Simulation summary

[HSE] CsLiSeO4 [F-43m], (110) surface, 5.8 Å film: calculated direct band gap = 5.927 eV
[rSCAN] layered LiRhO2 [R-3m], (11-20) surface, 9.1 Å film (remark: doubtful: the gap is so narrow that the bands may be crossed or inverted): calculated direct band gap = 0.141 eV
[DFT-LDA] PtS₂ [Pbca], nanosheet, 1L: calculated direct band gap = 1.904 eV
[r²SCAN] HfCu₂Se₃ [C2/m], (110) face, t_film = 3.7 Å: calculated direct band gap = 1.354 eV
[HSE06+D3(BJ)] Ti₂HfSe₆ [P3̄1m] (remark: doubtful): calculated direct band gap = 0.957 eV
[sX-LDA] ordered MgSe₀.₅Te₀.₅ [R3̄m], (112̄0) face, t_film = 10.0 Å: calculated direct band gap = 0.654 eV
[HSE] ordered In₀.₈Al₀.₂P₀.₂As₀.₈ [I4̄m2]: calculated direct band gap = 0.954 eV
[rev-vdW-DF2] NbTeSeI₂ [C2/m], nanosheet, 1L: calculated direct band gap = 1.056 eV